DFT results

r²SCAN-L gives monoclinic AsP5 (Cm) a mean electron effective mass of 0.30 electron masses.